Formula; Symmetry; Case; Method; Remark; Effective activation energy at 300 °C of diffusion by the Lu interstitial, formation plus migration [eV]
LuAl2; Fd-3m, cubic; 0.2 at.% Lu-rich; PBEsol + dilute-defect thermodynamics; "the same calculation in r2SCAN missed its lab check on diffusion in compounds; a lower path may exist"; 4.85